Computed values

According to DFT-r2SCAN, a Si vacancy near the interface of Al2O3 on Si(001) (3.0 Å into the Si from interface 2, the lower (001) face of Si against Al2O3, at a site bonded to 4 Si, Fermi level at the VBM of Si, against Si) (remark: one site in one model; not converged with the cell's size; not checked against measurements) has a formation energy, charge state -3 of 6.18 eV.

According to HSE06 on r²SCAN+rVV10 geometries, rock salt-type GaN:Be,Hf (25% Be, 25% Hf, relative to all cations) (stress-free, one quasi-random Ga24Be12Hf12N48 cell) (remark: not checked against measurements) has a valence band edge relative to the wurtzite VBM, with levels aligned at the anions of -0.01 eV and a CBM offset from the wurtzite phase with alignment at the anions of -0.13 eV.

At the r²SCAN with half a core hole level, an O atom (neighbours In at 2.05 Å (which has 4 O), In at 2.16 Å (6 O), In at 2.38 Å (6 O), In at 2.41 Å (6 O); 1.82 Å from the defect) at an O vacancy (charge +2; the missing O was bonded to 3 In; nearest metals In at 2.2 Å, In at 2.4 Å, In at 2.6 Å, In at 3.2 Å and Zn at 3.3 Å) in amorphous In-Zn oxide (In:Zn = 2:1) (1 eV broadening, energy scale calibrated to ZnO's measured peak) (remark: not checked against measurements; a learned potential made the glass) shows an O K-edge absorption intensity at the top of peak 1 of 3 (as a cross section) of 1.41 Mb, an O K-edge XANES peak height (absolute cross section, 2nd of 3 peaks) of 0.73 Mb and a σ_peak (O K-edge XAS, peak 3 of 3) of 0.72 Mb.

At the DFT-PBEsol level, the band of the antisymmetric deformation of CH3 bonded to N (4 modes per cell) at the reacting site after the step SiMe3(NMe2) → SiMe3* + NMe2* on Au(111) (clean) (1.2 nm² cell) (remark: not checked against measurements; the real surface's full reconstruction is left out; the product may have lower forms) shows an IR intensity per cell with the field normal to the surface of 2.9 km/mol.

According to LAK on r²SCAN geometries, an O atom (bonded to 3 In and 1 Ga; 3.14 Å from the defect) at interstitial H (charge +1; as a hydroxyl; nearest metals In at 2.4 Å, In at 2.4 Å, In at 2.7 Å, Ga at 2.7 Å and Ga at 2.9 Å) in amorphous oxide of In and Ga in the atomic ratio 2:1 (remark: such values missed their lab check; a learned potential made the glass) has a ¹⁷O quadrupole coupling constant (C_Q) of -1.87 MHz.

At the RPBE level, CaAu2 (space group Imma) (remark: not checked against measurements) shows a G/A (ballistic) across (111) of 0.493 ×10¹⁵ S/m² and a mean ballistic G/A, averaged over all planes of 0.465 ×10¹⁵ S/m².

According to DFT-HSE06, Co on Mo's site beside a vacancy of Te in free-standing monolayer 2H-MoTe2 (remark: the defect holds the carrier little better than the perfect sheet does; a charge is only barely stable; such values missed their lab check) has a (−1/−2) defect level above the top of the valence band of 1.50 eV, a (−1/−2) defect level below the bottom of the conduction band of 0.07 eV and a Fermi-level position of the -1/-2 charge-state transition, with the vacuum level as zero of -3.72 eV.

According to LAK on r²SCAN geometries, an In atom (bonded to 6 O; 3.92 Å from the defect) at interstitial H (charge -1; as a hydroxyl; nearest metals Ga at 2.3 Å, Ga at 2.4 Å, In at 2.8 Å, In at 3.0 Å and In at 3.1 Å) in amorphous oxide of In and Ga in the atomic ratio 3:1 (remark: such values missed their lab check, which had only other elements; a learned potential made the glass; it may ionize in a larger cell; metals trap two of the electrons, and in HSE06 such forms are almost never as stable as charge +1) has a quadrupole coupling constant C_Q of ¹¹⁵In of -227 MHz.

At the rev-vdW-DF2 level, the dissociation of adsorbed CH3C(O)CHCCH to adsorbed CH2C(O)CHCCH and H on Sc/Si-terminated ScSi(010) (unit cell with c < a < b) (remark: this method missed its lab check) shows an activation barrier relative to the adsorbed reactant of 0.95 eV.

According to HSE06-D3(BJ)//r²SCAN+rVV10 with a ωB97M-V cluster correction, the reaction F* + H* → HF(g) (recombinative desorption) at two bonded surface atoms (Ge-F and Ge-H) on otherwise hydrogen-terminated Ge(110) surface (1.36 nm² cell) (remark: not checked against measurements) has a net reaction energy to the desorbed, separated products of 1.82 eV, an energy of reaction to the adsorbed products (desorption not included) of 1.45 eV and a desorption energy of the gas-phase product of 0.37 eV.

At the PBEsol ΔSCF on r²SCAN+rVV10 geometries level, an O atom (bonded to C, and to C of the surface) of intact adsorbed acetic acid on hydrogen-free diamond(100) (2×1) symmetric-dimer surface (coverage 0.99 per nm²) (remark: not checked against measurements; a lower magnetic state wasn't used; at best metastable, as a reacted form is lower) shows a ΔBE(O 1s) vs. O bonded to C in AcOH(g) of -0.93 eV.

At the r²SCAN-D4//rev-vdW-DF2 level, the sublimation Ag3(C5BrF6N2)3(s) → Ag3(C5BrF6N2)3(g) (C5BrF6N2 has SMILES FC(F)(F)c1n[n-]c(C(F)(F)F)c1Br) (molecular crystal, space group Pbca, 8 formula units per primitive cell) (remark: the same calculation in rev-vdW-DF2 missed its lab check on differences between like compounds) shows a static sublimation energy without vibrational contributions of 211.4 kJ/mol, a heat of sublimation at 298 K (approximated as static energy − 2RT) of 206.4 kJ/mol and a ΔE_disp (D4 part of the static sublimation energy) of 126.0 kJ/mol.